First-principles data

Sc6Au5Ga (space group Cmmm); r²SCAN; electrons per atom (filled shells, Ga 4p) 2.9; band centre from the Fermi level (filled shells, Ga 4p) -2.50 eV
CaLaB12 (space group P4/mmm); r²SCAN; electrons per atom (filled shells, La 5d) 1.6; band centre from the Fermi level (filled shells, La 5d) -4.76 eV; electrons per atom (filled shells, La 4f) 0.2; band centre from the Fermi level (filled shells, La 4f) -3.05 eV; electrons per atom (filled shells, B 2p) 2.5; band centre from the Fermi level (filled shells, B 2p) -5.53 eV
Cu3PdCl8 (space group C2/m); r2SCAN+U+rVV10; electrons per atom (filled shells, Cu 3d) 9.3; band centre from the valence band top (filled shells, Cu 3d) -4.13 eV; electrons per atom (filled shells, Pd 4d) 8.8; band centre from the valence band top (filled shells, Pd 4d) -1.83 eV; electrons per atom (filled shells, Cl 3p) 5.4; band centre from the valence band top (filled shells, Cl 3p) -3.09 eV
Mg3Cu7Si4 (space group C2/m); r²SCAN; electrons per atom (filled shells, Cu 3d) 9.7; band centre from the Fermi level (filled shells, Cu 3d) -3.79 eV; electrons per atom (filled shells, Si 3p) 3.7; band centre from the Fermi level (filled shells, Si 3p) -3.68 eV